compound & space group & system & theory & electron affinity [eV] & measured \\
\hline
(11-20) B$_{2}$NP surface & R3m & 5.8 Å film & optB88-vdW & 4.4 & - \\
wurtzite SiGe & P63mc & (10-10) surface, 16.9 Å film, hydrogen-capped & PBEsol & 3.7 & - \\
2H-WTe$_{2}$ & P6$_{3}$/mmc & freestanding sheet, 3 layers & rev-vdW-DF2 & 3.9 & - \\
(1 0 0) ordered Hf$_{0.5}$Ti$_{0.5}$O$_{2}$ surface & C2/m & 10.1 Å film & PBE & 3.7 & - \\
(1 1 1) antifluorite Mg$_{2}$Ge surface & Fm-3m & 14.8 Å film & HSE06@PBE & 2.6 & - \\
(0 0 1) rock-salt AlN surface & - & 10.1 Å film & PBE & 1.4 & AlN (wurtzite, P63mc): electron affinity = 1.9 eV (298 K) \\
Pb3SeTe2 & P-3m1 & (10-10) surface, 3.9 Å film & HSE06@PBE & 3.9 & - \\
MoS$_{2}$ & - & freestanding sheet & WC & 4.3 & - \\